{"formula": "(101̄1)-oriented CaIr₂P₂ surface", "sg": "P3₂21", "case": "Ir termination above P, from the bulk band edges", "xc": "HSE06", "ionization potential (IP) [eV]": 4.7}
{"formula": "(010)-oriented BaCoP₂O₇ surface", "sg": "P1̄", "case": "CoO₂ termination above O, from the bulk band edges", "xc": "r2SCAN+U", "ionization potential (IP) [eV]": 6.6}
{"formula": "ZnS", "sg": "P3m1", "case": "(11-20) surface, ending in ZnS over ZnS, from the bulk band edges", "xc": "r2SCAN", "ionization potential (IP) [eV]": 6.3, "expt.": "ZnS (phase not stated): ionisation energy 7.5 eV (photothreshold)"}
{"formula": "(010)-oriented CsCuS₄ surface", "sg": "P2₁2₁2₁", "case": "S termination above CuS, from the bulk band edges", "xc": "r2SCAN+rVV10", "ionization potential (IP) [eV]": 5.0}
{"formula": "(001)-oriented BaRh₂Si₉ surface", "sg": "C2/c", "case": "Si termination above 2 Si, from the bulk band edges", "xc": "r2SCAN", "ionization potential (IP) [eV]": 4.4}
{"formula": "Y2SiO4(CO3)", "sg": "P-1", "case": "(001) surface, ending in 2 O over O, from the bulk band edges", "xc": "r2SCAN", "ionization potential (IP) [eV]": 7.1}
{"formula": "(0001)-oriented KGdS₂ surface", "sg": "R3̄m", "case": "a half-occupied layer of K termination above S, from the bulk band edges", "xc": "r2SCAN+rVV10", "ionization potential (IP) [eV]": 2.2}
{"formula": "Gd(NO3)(OH)2", "sg": "P21", "case": "(10-1) surface, ending in 2 O over H, from the bulk band edges", "xc": "HSE06", "ionization potential (IP) [eV]": 8.1}